Calculated properties

According to HSE06, SrAuAs (space group P-6m2) (on the lattice of SrAuP) (remark: without LO-TO splitting) has a top zone-centre optical mode of 209 1/cm.
According to r²SCAN+D3(BJ), rhombohedral SnTi2Se6 (space group R-3, #148) (remark: without LO-TO splitting) has a top zone-centre optical mode of 290 1/cm.
According to PBEsol, rhombohedral YZrAs2 (space group R-3m, #166) (remark: without LO-TO splitting) has a top zone-centre optical mode of 240 1/cm.
According to SevenNet-l3i5 (machine-learned potential), InGa3PSb2As (space group Pmm2) (-2% uniaxial strain along [001]) (remark: without LO-TO splitting) has a top zone-centre optical mode of 319 1/cm.
According to HSE06, rhombohedral CsZn2BO3Cl2 (space group R32, #155) (biaxially strained by -1.5% in the (0001) plane, cell otherwise fixed) (remark: without LO-TO splitting) has a top zone-centre optical mode of 1301 1/cm.
According to r²SCAN+D3(BJ), tetragonal Bi2OS2 (space group P4/nmm, #129) (remark: without LO-TO splitting) has a top zone-centre optical mode of 484 1/cm.
At the CHGNet 0.3.0 (machine-learned potential) level, cubic antiperovskite Ca3SnO (remark: without LO-TO splitting) shows a top zone-centre optical mode of 145 1/cm.
According to PBEsol, orthorhombic NbTaW2Si2 (space group Fmm2, #42) (remark: without LO-TO splitting) has a top zone-centre optical mode of 466 1/cm.
According to PBEsol, orthorhombic ZrIrCu (space group Cmcm, #63) (pressurized to 20 GPa) (remark: without LO-TO splitting) has a top zone-centre optical mode of 282 1/cm.
At the r²SCAN level, ScInN2 (space group Pmmn) (at 4 GPa) (remark: without LO-TO splitting) shows a top zone-centre optical mode of 597 1/cm.
At the r²SCAN level, tetragonal CuHf2P3 (space group P-4m2, #115) (remark: without LO-TO splitting) shows a top zone-centre optical mode of 324 1/cm.
At the HSE06 level, cubic PdGe (space group P213, #198) (remark: without LO-TO splitting) shows a top zone-centre optical mode of 172 1/cm.
According to PBEsol, rhombohedral CdSe (space group R3m, #160) ([1-100] axis strained uniaxially by -2%) (remark: without LO-TO splitting) has a top zone-centre optical mode of 198 1/cm.
At the PET-OMat-S (machine-learned potential) level, rhombohedral CdZn6S7 (space group R3m, #160) (under +1.8% shear between [11-20] and [0001]) (remark: without LO-TO splitting) shows a top zone-centre optical mode of 331 1/cm.
According to PBEsol, rhombohedral ordered Mg0.75Zn0.25Se (space group R-3m, #166) (pressurized to 5 GPa) (remark: without LO-TO splitting) has a top zone-centre optical mode of 349 1/cm.
At the PBEsol level, trigonal In2NP (space group P3m1, #156) (pressurized to 1.5 GPa) (remark: without LO-TO splitting) shows a top zone-centre optical mode of 531 1/cm.
At the EAM (force field) level, L10 NiFe (space group P4/mmm, #123) ([100] axis strained uniaxially by -3%) (remark: without LO-TO splitting) shows a top zone-centre optical mode of 496 1/cm.
At the SevenNet-l3i5 (machine-learned potential) level, rhombohedral NiVF6 (space group R-3, #148) (in the unit cell of NiWF6) (remark: without LO-TO splitting) shows a top zone-centre optical mode of 619 1/cm.
According to r²SCAN, monoclinic ordered Sn0.5Si0.125Ge0.375 (space group Cm, #8) ([001] axis strained uniaxially by +0.5%) (remark: without LO-TO splitting) has a top zone-centre optical mode of 356 1/cm.
According to r²SCAN+rVV10, trigonal ReNiPdSe6 (space group P312, #149) (remark: without LO-TO splitting) has a top zone-centre optical mode of 239 1/cm.
At the optB88-vdW level, tetragonal Ag2AuTlTiS4 (space group P-42m, #111) (remark: without LO-TO splitting) shows a top zone-centre optical mode of 375 1/cm.
According to r²SCAN, monoclinic Sr2TaNbF14 (space group Pm, #6) ((001) plane strained biaxially by -0.75%) (remark: without LO-TO splitting) has a top zone-centre optical mode of 662 1/cm.
At the r²SCAN level, monoclinic GaScIn2N4 (space group C2/m, #12) (remark: without LO-TO splitting) shows a top zone-centre optical mode of 619 1/cm.
According to HISS, tetragonal BaAg3Ge (space group I4mm, #107) (remark: without LO-TO splitting) has a top zone-centre optical mode of 194 1/cm.